Simulation summary

Hg₂Zn₂S₃Te (Pm), Br_Te (next to 3 Hg and 1 Zn), 1/4 substitution by r²SCAN → substitution energy -0.47 eV
stannite Cu₂HgSnTe₄, W_Sn, 1/4 substitution by OFR2 (remark: doubtful: it includes the strain energy of another functional's geometry) → substitution energy 2.41 eV
Ge₉C (R3m), Al_Ge (site 8 of 9), 1/36 substitution by PBEsol → substitution energy 0.17 eV
Sr₂Au (I4/mcm), Zn_Au, 1/8 substitution by r²SCAN → substitution energy 1.41 eV